| Compound | Space group | Method | Inverse range of the dielectric screening [Å⁻¹] |
|---|---|---|---|
| Hg8Mg2SeS9 | No. 5 | a fit to the RPA's screening (on r²SCAN's bands) | 1.26 |